1. clean Si(111)-2×2 with adatoms, reaction Sb(CH3)3(g) → Sb(CH3)2* + CH3* (dissociative adsorption; Sb(CH3)2 goes to the Si rest atom and CH3 to the Si adatom) at an adatom and the nearest rest atom (bare Si and bare Si), 1.54 nm² cell: r2SCAN+rVV10 ΔZPE of the transition state relative to the separated reactants -0.03 eV, ZPE(product) − ZPE(separated reactants) 0.04 eV
2. amorphous As2Se3, reaction As-Se + HF → As-F + H-Se of one molecule with one As-Se bond, at one 2.4 Å bond picked as typical, with the attacked As bonded to 3 Se, and the leaving Se to 2 As at an angle of 100° to the bond: r2SCAN+rVV10 (remark: a learned potential made the glass; the highest of 2 saddles) ΔE_ZPE at the TS (vs. free gas + empty glass) -0.02 eV
3. a-GeS2, reaction S-S + CH3OH → S-OCH3 + H-S of one molecule with one S-S bond, at one 2.06 Å bond picked for a low product, with the attacked S bonded to 1 S and 1 Ge, and the leaving S to 1 S and 1 Ge at an angle of 95° to the bond: r2SCAN+rVV10 (remark: a learned potential made the glass; the highest of 2 saddles) ΔE_ZPE at the TS (vs. free gas + empty glass) -0.11 eV
4. hydroxylated bixbyite Y2O3(111), with 3.1 bridging OH per nm², reaction O-H* + WF6 → O-WF5* + HF (first ligand exchange), 1.94 nm² cell: r2SCAN+rVV10 (remark: other bonds change too) ΔZPE of the transition state relative to the separated reactants -0.01 eV, change in the reaction energy on including ZPE, for separated reactants going to separated products -0.05 eV